With rev-vdW-DF2, we obtain for C2H5 adsorbed on the (0001) face of ruthenium after preadsorption of 1.9 C5H4CH3 groups per nm² (supercell area of 1.59 nm²) (remark: this method missed its lab check on clean surfaces) a formation energy referenced to gas-phase CH4 and H2 of 0.93 eV.